At the DFT (PBE) level, CdMnO2 (R-3m) (+2.25% biaxial strain in the (0001) plane, other dimensions held) (remark: not the ground state; doubtful) shows an electronic density of states near the Fermi level (within about 0.2 eV) of 0.149 states/eV per atom and a near-EF spin polarization of 84.77 %.
At the DFT (PBEsol) level, wurtzite beryllium selenide shows a theoretical lowest direct band-gap energy E_dir of 3.970 eV. Experimentally, BeSe (zincblende, F-43m) has a smallest direct gap of 5.5 eV (direct gap at zone centre).